DFT results

[PET-OMAD-S (machine-learned potential)] Si3Ge2Sn (P3m1): lowest optical-branch frequency at the BZ center (negative for an imaginary mode) = 46.76 1/cm
[EAM (force field)] ZrTiCu2 (P4/mmm): lowest optical-branch frequency at the BZ center (negative for an imaginary mode) = 155.6 1/cm
[PET-OMat-S (machine-learned potential)] BiPdHf (I4mm, No. 107): lowest optical-branch frequency at the BZ center (negative for an imaginary mode) = 47.51 1/cm
[DFT-LDA] BiGaZnNi (P3m1, No. 156): lowest optical-branch frequency at the BZ center (negative for an imaginary mode) = 110.2 1/cm
[PET-OMAD-S (machine-learned potential)] InGa2Al2As5 (Cm): lowest optical-branch frequency at the BZ center (negative for an imaginary mode) = 49.91 1/cm
[GGA-PBE] NbTiSi2 (Immm, No. 71): lowest optical-branch frequency at the BZ center (negative for an imaginary mode) = 71.77 1/cm
[GGA-PBEsol] PdPtFe2 (Pmmm, No. 47): lowest optical-branch frequency at the BZ center (negative for an imaginary mode) = 91.48 1/cm
[MACE-MPA-0+D3(BJ) (machine-learned potential)] MoWTe4 (Cm, No. 8): lowest optical-branch frequency at the BZ center (negative for an imaginary mode) = 68.03 1/cm
[GGA-PBEsol] HfSiC2 (P3m1, No. 156): lowest optical-branch frequency at the BZ center (negative for an imaginary mode) = 22.68 1/cm
[GGA-PBEsol] Ti2HfN3 (I4/mmm, No. 139): lowest optical-branch frequency at the BZ center (negative for an imaginary mode) = 162.8 1/cm
[GGA-PBEsol] Ti2NCl (P-3m1, No. 164): lowest optical-branch frequency at the BZ center (negative for an imaginary mode) = 101.1 1/cm
[GGA-PBE] MoHfC (P3m1, No. 156): lowest optical-branch frequency at the BZ center (negative for an imaginary mode) = 123.4 1/cm
[GGA-PBE] TiVMnCo (P4mm): lowest optical-branch frequency at the BZ center (negative for an imaginary mode) = 162.7 1/cm
[GGA-PBE] Zn4CdS4Te (R3m, No. 160): lowest optical-branch frequency at the BZ center (negative for an imaginary mode) = 31.24 1/cm
[PET-OMAD-S (machine-learned potential)] Hf6C5 (C2/m, No. 12): lowest optical-branch frequency at the BZ center (negative for an imaginary mode) = 134.3 1/cm
[EAM (force field)] MoPb2 (P6422): lowest optical-branch frequency at the BZ center (negative for an imaginary mode) = -37.10 1/cm
[MACE-MPA-0 (machine-learned potential)] AlVC2 (P3m1): lowest optical-branch frequency at the BZ center (negative for an imaginary mode) = 117.5 1/cm
[GGA-PBE] Ga3Al3As3Bi2Sb (Cm, No. 8): lowest optical-branch frequency at the BZ center (negative for an imaginary mode) = 48.34 1/cm
[PET-OMAD-S (machine-learned potential)] Bi3Pd2Pt (R-3c, No. 167): lowest optical-branch frequency at the BZ center (negative for an imaginary mode) = 51.91 1/cm
[GGA-PBEsol] Zn5SeTe4 (I-4, No. 82): lowest optical-branch frequency at the BZ center (negative for an imaginary mode) = 62.74 1/cm
[MACE-MPA-0 (machine-learned potential)] CdHgZnTe3 (Imm2): lowest optical-branch frequency at the BZ center (negative for an imaginary mode) = 27.32 1/cm
[GGA-PBEsol] HfTiN (Cmmm): lowest optical-branch frequency at the BZ center (negative for an imaginary mode) = 55.64 1/cm
[MACE-MPA-0+D3(BJ) (machine-learned potential)] In4Se3S (C2/m, No. 12): lowest optical-branch frequency at the BZ center (negative for an imaginary mode) = 17.61 1/cm
[GGA-PBE] Cu3In2AlO6 (C2/m): lowest optical-branch frequency at the BZ center (negative for an imaginary mode) = 60.67 1/cm